First-principles data

ordered CuInSe1.5S0.5 in C2 by r²SCAN+rVV10 → crystallographic density Dx 5.56 g/cm3, energy above the convex hull of competing phases 2 meV per atom, atomisation energy per atom 3.65 eV per atom
RbCuHfSe3 in Cmcm by r²SCAN → formation energy per atom -1.30 eV per atom
Ca4ReN4 in P-1 by GGA-PBEsol → magnetic moment 0.00 μB per atom
Na3BP2 in P21/c, temperature: 600, bands: hse06, doping: 19 by r²SCAN's bands fitted to HSE06's (with spin-orbit coupling) → bandgap of the input band structure (HSE06 with spin-orbit coupling, negative if the bands overlap) 2.62 eV
GdPdBi in F-43m by the free ion's multiplets → effective magnetic moment of the free f ion at room temperature 7.9 Bohr magnetons
beta-lithium gallate by r²SCAN+rVV10 → highest principal lattice thermal conductivity (LTC) at room temperature from an r2SCAN phonon BTE calculation 25.17 W/(m·K)
HgGa2Se3 in Pmma by G0W0 from r²SCAN (with r²SCAN's spin-orbit coupling added) → smallest direct bandgap in single-shot GW (G₀W₀) with spin–orbit effects 1.24 eV, calculated Eg,dir − Eg (G0W0+SOC) 0.23 eV
NaI3O8 in P-4 by r²SCAN → crystallographic density Dx 4.61 g/cm3, energy above the convex hull of competing phases -16 meV per atom, atomisation energy per atom 2.84 eV per atom